When K2TlVSe4 (I-42m, #121) is calculated with HSE06, the unit-cell parameter a is 8.016 Å, the c is 7.797 Å, the mass per unit volume is 4.305 g/cm³, the ⟨d_NN⟩ is 2.637 Å and the smallest interatomic separation is 2.273 Å.
When the neutral point defect Nb(Ni) (site 5 of 5) in NbCrNi14 (P4/mmm, #123) (vs. pure elements, 32 atoms/cell) is calculated with BEEF-vdW (remark: doubtful: it includes the strain energy of another functional's geometry), the formation energy is 0.3 eV.
When the neutral point defect Hf(i) in HfTe (P-6m2, #187) (in the tellurium-rich limit, using a cell of 36 atoms) is calculated with PET-MAD-S 1.6 (machine-learned potential), the formation energy is 6.3 eV.
We ran r²SCAN on the point defect Te(Se) in Zr2Se (P6_3/mmc, #194) (sublattice concentration 1/8) and found that its density of states within about 0.4 eV of the Fermi energy is 0.558 states/eV per atom.
When a (010) film of V3W3Cr2 (about 8 Å thick ({110} on the underlying tetragonal axes)) is calculated with HSE06, the calculated electronic band gap is 0.0 eV.
We ran r²SCAN+D3(BJ) on an In2BP3(100) slab (I-4m2, #119) (7.5-Å-thick slab) and found that its electron affinity is 4.6 eV.
We ran PBEsol on CsLiMgS2 (I-4m2, #119) and found that its stiffness matrix element C13 is 15.66 GPa, its stiffness matrix element C33 is 41.27 GPa, its stiffness matrix element C44 is 13.26 GPa, its ν_H is 0.237, its longitudinal acoustic velocity (polycrystalline average) is 4.060 km/s and its transverse elastic wave velocity in the polycrystal is 2.385 km/s.
When Ti15Te10Br2 (P-1, #2) (distant pair) is calculated with PBEsol, the density of states within about 0.4 eV of the Fermi energy is 0.753 states/eV per atom and the pair interaction energy (negative = attractive) is -0.015 eV.
When a Bi3PS3(010) slab (P2_1/m, #11) (10.2-Å-thick slab) is calculated with LDA, the ionisation energy is 4.8 eV.
When the (101) surface of NiAuSn4 (P4/mmm) (3.7 Å film) is calculated with HSE06, the density of states within about 0.2 eV of the Fermi energy is 0.433 states/eV per atom.
When the (11-20) surface of Y2TeS (P63/mmc) (6.0 Å film) is calculated with PBEsol, the work function φ is 3.0 eV.
When BaCaGa6SiGe (Amm2, #38) is calculated with PBEsol, the E_f is -0.4 eV/atom.
When the neutral point defect V(Ta) in TaW4 (I4/m, #87) (cell size N_atoms = 25) is calculated with HSE12, the density of states within about 0.4 eV of the Fermi energy is 0.392 states/eV per atom.
We ran r²SCAN+SOC on KZrTe2 (R3m) and found that its density of states within about 0.4 eV of the Fermi energy is 0.542 states/eV per atom.
When the neutral point defect V(Pd) (next to 2 Ni, 2 Pd and 6 Si) in IrPd3Ni4Si8 (Cm, #8) (vs. pure elements, 32 atoms/cell) is calculated with r²SCAN+rVV10 (remark: doubtful: it includes the strain energy of another functional's geometry), the formation energy is 2.2 eV.
We ran HSE06 on the neutral point defect V(Ag) in Pt4Ag (R-3m, #166) (cell size N_atoms = 35) and found that its density of states within about 0.4 eV of the Fermi energy is 0.910 states/eV per atom.
We ran HISS on monoclinic FeAsO4 (remark: not the ground state) and found that its magnetic moment per atom is 0.8 μB per atom.
When the point defect Tl(Ga) in Zr2Pt2GaBi (I-42d, #122) (sublattice concentration 1/4) is calculated with HSE06, the substitution energy E_sub is 1.0 eV.
When AsNO (Cc) is calculated with vdW-DF2, the hole effective mass (harmonic mean over directions) is 2.117 m_e.
When a Rh3Pt(0001) slab (P6_3/mmc, #194) (4.4-Å-thick slab) is calculated with rev-vdW-DF2 (remark: doubtful), the density of states within about 0.2 eV of the Fermi energy is 1.713 states/eV per atom.
When ordered Mg0.75Hg0.25Se (P-43m, #215) is calculated with PET-OMat-S (machine-learned potential), the bulk modulus B is 43 GPa.
When the point defect Sb(Pb) in Tl2Pb2Se3 (P-1, #2) (sublattice concentration 1/8) is calculated with PET-OMat-S (machine-learned potential), the substitution energy E_sub is 0.8 eV.
We ran BEEF-vdW on Pb substituting for Al in Cu4Al (P213) (1 in 8) and found that its density of states within about 0.4 eV of the Fermi energy is 0.244 states/eV per atom.
We ran HSE06 on the point defect In(Hf) in a sheet of HfSHBr (sublattice concentration 1/9) (remark: doubtful: it includes the strain energy of another functional's geometry) and found that its substitution energy E_sub is 5.5 eV.